Computed values

OH-terminated α-cristobalite SiO2(101) bearing 4.9 single Si–OH groups per square nanometer, Si atom (in a molecule with no bond to the surface; bonded to H and 3 N) of intact adsorbed SiH(NMe2)3, 0.61 nm⁻² coverage / PBEsol ΔSCF on r2SCAN+rVV10 geometries (remark: not checked against measurements) / core-level Si 2p3/2 binding-energy shift (relative to Si bonded to H and 3 N in gaseous SiH(NMe2)3) 0.04 eV
non-crystalline In–Ga–Zn oxide with [In]:[Ga]:[Zn] = 3:1:2, O atom (bonded to 1 Ga and 3 Zn at 1.89 to 2.11 Å), sample 6, generated by quenching, no defect introduced / r2SCAN (remark: such values missed their lab check; a learned potential made the glass) / electric quadrupole coupling constant C_Q of the O-17 nucleus -1.93 MHz / electric field gradient asymmetry parameter 0.47
gaseous BMe(PH3), name: methyl(phosphine)boron / B2GP-PLYP-D3(BJ)//ωB97X-D3(BJ) (remark: not checked against measurements) / first VDE of the corresponding monoanion 0.39 eV
bare Ru(0001), reaction C6H13S* → C6H13* + S* at a full inhibitor layer of hexanethiol (bound by HexSH → C6H13S* + ½ H2; 5.7 per nm²), 1.57 nm² cell / optB88-vdW//r2SCAN+rVV10 (remark: r2SCAN+rVV10 missed its lab check on layers' densities and losses; the products may lie far above their lowest places) / energy of reaction to the adsorbed products 0.30 eV
free-standing α-Al2O3 in the corundum structure (R-3c, (11-20) slab, thickness = 6 cation layers), 1 O removed from each face of the 36 Å² slab cell with 2 F added for each one, indexed using cell edges of 4.8, 4.8 and 13.0 Å / one-shot HSE06 on r2SCAN+rVV10 orbitals and geometries (remark: not checked against measurements; the k-mesh can miss a band edge) / VBM depth below the mean vacuum level of the two faces 8.98 eV / electron affinity χ (two-surface average) 2.62 eV / calculated energy gap (counting any surface states) 6.4 eV
C on Se's site in free-standing monolayer 1T-HfSe2 / HSE06 (remark: a carrier spreads over the cell; such sites, shapes and spins missed their lab check) / net spin polarization N_↑ − N_↓ in the -1 charge state 1 Bohr magnetons / separation between the C atom and its closest neighbour, Hf, for q = -1 2.06 Å / atomic charge of C by Bader partitioning, total charge -1 -1.75 e
CO adsorbed on Si-terminated MnP-type RhSi(011) (axes b < a < c) / detailed balance with unit sticking on RPBE//rev-vdW-DF2 (remark: the same calculation in rev-vdW-DF2 missed its lab check on binding energies) / log10(k_des/s⁻¹) at 200 °C 8.1 / log10(k_des/s⁻¹) at 300 °C 9.4 / log10(k_des/s⁻¹) at 400 °C 10.4
third intermediate in the aqueous cleavage of the Si-O bond of Si(OH)2F-OSi(OH)3 (a cluster model of SiO2) by water (helped by H2PO4⁻), 3 further explicit waters, etchant at 1 mol/L, associative path; at this point: adduct / B3LYP-D4/C-PCM / r(Si–O_leaving) 1.955 Å
monoclinic (P21/c) HfO2 with C on 12.5% of the cation sites, stress-free, one quasi-random Hf28C4O64 cell / r2SCAN+rVV10 (remark: not checked against measurements) / mean optical dielectric constant 4.27
monoclinic HfO2 (space group P21/c), Hf-site Sn, isotropic average, with 1e20 neutral defects per cm³ / PBEsol (partly with r2SCAN force constants) + T-matrix and Boltzmann transport (remark: the same calculation in r2SCAN missed its lab check; the host's anharmonic force constants fit less well than usual) / κ_lat at room temperature with boundary scattering (L = 20 nm) 5.19 W m⁻¹ K⁻¹ / κ_lat at room temperature with boundary scattering (L = 100 nm) 8.11 W m⁻¹ K⁻¹ / κ_lat at room temperature with boundary scattering (L = 1000 nm) 11.2 W m⁻¹ K⁻¹
perovskite compound DyAlO3, fully relaxed, space group Pnma / PBEsol (remark: not checked against measurements) / wavenumber of the lowest-lying optic mode at the Brillouin-zone centre (20-atom cell, no LO–TO splitting) 99 cm-1 / frequency of the highest zone-center optical mode (20 atoms per cell, no LO/TO splitting) 721 cm-1
bare Mo(110) surface against an AlN(0001) surface with mixed NH2/NH3 termination, three NH2 for every NH3 on the top Al atoms, initial uptake of MoO2Cl2 after the inhibitor (dimethylamino)trimethylsilane (100 Pa; a layer with a one-molecule gap in each cell wherever it stays), p_precursor = 10 Pa / transition-state theory on rev-vdW-DF2//r2SCAN+rVV10 (no better than guessing on published processes) (remark: this method missed its lab check on sticking probabilities; first steps on ideal surfaces, not a film's selectivity; the limits are for a further step that takes 1 s or no time; this approach missed its lab check on selectivity; uptake on AlN is rough; uptake on Mo(110) may be too high) / lower bound on the uptake rate on Mo(110) relative to that on AlN at 250 °C, as log10 3.9 / lower bound on the uptake rate on Mo(110) relative to that on AlN at 400 °C, as log10 4.4 / lower bound on the uptake rate on Mo(110) relative to that on AlN at 550 °C, as log10 4.6 / upper limit of the common logarithm of the uptake rate on Mo(110) divided by that on AlN, 250 °C 7.1 / upper limit of the common logarithm of the uptake rate on Mo(110) divided by that on AlN, 400 °C 6.8 / upper limit of the common logarithm of the uptake rate on Mo(110) divided by that on AlN, 550 °C 6.6